Calculated properties

| compound | space group | theory | result |
|---|---|---|---|
| NbRh4Zn3 | P4/mmm | r²SCAN | elastic constant C11 331 GPa; elastic constant C12 117 GPa; elastic constant C13 180 GPa; elastic constant C33 275 GPa; elastic constant C44 104 GPa; elastic constant C66 71.1 GPa |
| C12H24CdCl6N4O2 | P-1 | r²SCAN+rVV10 | elastic constant C44 11.1 GPa; elastic constant C55 5.8 GPa; elastic constant C66 11.7 GPa; elastic constant C14 0.6 GPa; elastic constant C15 -1.5 GPa; elastic constant C16 -1.6 GPa |
| GeSc5Te5 | C2/m | r²SCAN+rVV10 | elastic constant C11 118 GPa; elastic constant C12 21.2 GPa; elastic constant C13 34.9 GPa; elastic constant C22 152 GPa; elastic constant C23 21.5 GPa; elastic constant C33 118 GPa |
| InLa3S6 | Cmc21 | r²SCAN+rVV10 | elastic constant C44 21.7 GPa; elastic constant C55 19.3 GPa; elastic constant C66 20.2 GPa |
| Al2GaV | I-4m2 | r²SCAN | elastic constant C11 252 GPa; elastic constant C12 97.0 GPa; elastic constant C13 54.3 GPa; elastic constant C33 281 GPa; elastic constant C44 107 GPa; elastic constant C66 136 GPa |
| As2Ba2Ir2N | P-1 | r²SCAN | elastic constant C44 30.8 GPa; elastic constant C55 46.8 GPa; elastic constant C66 33.1 GPa; elastic constant C14 -13.7 GPa; elastic constant C15 1.9 GPa; elastic constant C16 -9.1 GPa |
| GeRh3Sm2 | R-3m | r²SCAN | elastic constant C11 233 GPa; elastic constant C12 75.9 GPa; elastic constant C13 104 GPa; elastic constant C33 266 GPa; elastic constant C44 26.5 GPa; elastic constant C14 3.1 GPa |
| NiSbSe4 | P2/m | r²SCAN+rVV10 | elastic constant C44 12.2 GPa; elastic constant C55 10.6 GPa; elastic constant C66 37.5 GPa; elastic constant C15 2.6 GPa; elastic constant C25 -3.3 GPa; elastic constant C35 -0.3 GPa |
| Er3Pd7P4 | C2/m | r²SCAN | elastic constant C46 -3.5 GPa |
| beta-ditin pyrophosphate | P-1 | r²SCAN | elastic constant C44 7.5 GPa; elastic constant C55 20.4 GPa; elastic constant C66 24.5 GPa; elastic constant C14 0.9 GPa; elastic constant C15 -8.0 GPa; elastic constant C16 -5.5 GPa |
| FPRuSr | P4/nmm | r²SCAN | elastic constant C11 184 GPa; elastic constant C12 80.7 GPa; elastic constant C13 59.6 GPa; elastic constant C33 112 GPa; elastic constant C44 40.8 GPa; elastic constant C66 87.2 GPa |
| Bi2CuPtO6 | P21/c | r²SCAN | elastic constant C11 213 GPa; elastic constant C12 106 GPa; elastic constant C13 56.1 GPa; elastic constant C22 176 GPa; elastic constant C23 77.6 GPa; elastic constant C33 59.4 GPa |
| CuDySn | P63mc | r²SCAN | elastic constant C11 168 GPa; elastic constant C12 62.1 GPa; elastic constant C13 47.0 GPa; elastic constant C33 132 GPa; elastic constant C44 70.9 GPa |
| GeInMg2Sr | I4mm | r²SCAN | elastic constant C11 82.4 GPa; elastic constant C12 24.7 GPa; elastic constant C13 24.5 GPa; elastic constant C33 92.9 GPa; elastic constant C44 40.6 GPa; elastic constant C66 31.2 GPa |
| Au3PSr2 | Fmmm | r²SCAN | elastic constant C11 74.8 GPa; elastic constant C12 33.3 GPa; elastic constant C13 37.8 GPa; elastic constant C22 125 GPa; elastic constant C23 78.1 GPa; elastic constant C33 114 GPa |
| InMgPd2 | Cmcm | r²SCAN | elastic constant C44 13.1 GPa; elastic constant C55 65.3 GPa; elastic constant C66 66.9 GPa |